H diffusion along the bcc-Mo Σ13 (431)[-111] symmetrical tilt grain boundary by RPBE (remark: the same calculation in r2SCAN missed its lab check) -> activation energy for diffusion along [-111] (including any defect formation energy) 0.23 eV, activation energy for diffusion along [2-57] (including any defect formation energy) 0.74 eV, change in diffusion activation energy from bulk to boundary (direction of lowest activation energy) 0.07 eV, effective boundary activation energy with segregation, Qgb + E_seg, minus the bulk activation energy (lowest-Q direction) -0.66 eV
Si diffusion along the Σ3 (112)[1-10] symmetric tilt grain boundary in fcc Rh by r²SCAN (remark: this method missed its lab check) -> activation energy for diffusion along [1-10] (including any defect formation energy) 1.78 eV, activation energy for diffusion along [11-1] (including any defect formation energy) 2.21 eV, change in diffusion activation energy from bulk to boundary (direction of lowest activation energy) -1.08 eV, effective boundary activation energy with segregation, Qgb + E_seg, minus the bulk activation energy (lowest-Q direction) -1.49 eV
transgranular (lattice) diffusion of B in fcc Cu by r²SCAN (remark: this method missed its lab check) -> sum of migration energy and any defect formation energy 0.96 eV
H migration along the Ti-terminated Ir(111)/TiN(111) coincidence interface, coincidence-site match of 16:13 surface cells, θ = 13.9°, TiN strain 0.8%, 0.8% by r²SCAN (remark: this method missed its lab check; an idealized interface) -> activation energy for diffusion along [-101] (including any defect formation energy) 0.46 eV, activation energy for diffusion along [1-21] (including any defect formation energy) 0.46 eV, change in diffusion activation energy from bulk to boundary (direction of lowest activation energy) 0.16 eV, effective boundary activation energy with segregation, Qgb + E_seg, minus the bulk activation energy (lowest-Q direction) -0.65 eV
Co diffusion along the (11-23)[1-100] symmetric tilt grain boundary in hcp Ru by RPBE (remark: the same calculation in r2SCAN missed its lab check; may depend on the cell's width) -> activation energy for diffusion along [11-2-2] (including any defect formation energy) 2.31 eV, change in diffusion activation energy from bulk to boundary (direction of lowest activation energy) -3.04 eV, effective boundary activation energy with segregation, Qgb + E_seg, minus the bulk activation energy (lowest-Q direction) -3.29 eV